First-principles data

[r2SCAN + T-matrix and Boltzmann transport] 3C-SiC, Sn_C, charge state +3, 3 unpaired electrons, free-carrier scattering neglected (remark: this method missed its lab check on dopants that give free carriers; the defect's scattering is probably a little low; leaves out scattering by the defect's spin or reorientation; may not be converged in the phonon mesh): threshold defect concentration (lowering the lattice thermal conductivity at 300 K by 10%) = 2.6e+18 cm⁻³, threshold defect concentration (lowering the lattice thermal conductivity at 300 K by 50%) = 4.3e+19 cm⁻³
[r2SCAN + T-matrix and Boltzmann transport] rutile SnO2, La_Sn, direction-averaged, defect charge -1, carrier-phonon scattering not included (remark: this method missed its lab check on dopants that give free carriers; the defect's scattering is probably a little low): threshold defect concentration (lowering the lattice thermal conductivity at 300 K by 10%) = 1.5e+19 cm⁻³, threshold defect concentration (lowering the lattice thermal conductivity at 300 K by 50%) = 2.1e+20 cm⁻³